Computed values

SiHMe3 adsorbed on bare Pt(111) (undissociated, 0.94 molecules/nm²) was studied in r2SCAN+rVV10 (remark: at best metastable, as a reacted form is lower in r2SCAN+rVV10), where its shortest bond length between an H atom of the adsorbate and an Pt atom of the surface equals 2.28 Å and its largest Δd(C-H) on adsorption equals 0.016 Å.
An O atom (bonded to 2 In and 2 Zn; 2.68 Å from the defect) at interstitial H (charge -1; as H on metal; nearest metals In at 2.1 Å, In at 2.2 Å, In at 2.2 Å, In at 2.9 Å and Zn at 2.9 Å) in amorphous multicomponent oxide with In, Ga and Zn cations in a mole ratio of 5:1:6 was studied in HSE06 on r2SCAN geometries (remark: such values missed their lab check; a learned potential made the glass; usually not the lowest form at this charge), where its NQCC C_Q for ¹⁷O equals 3.16 MHz.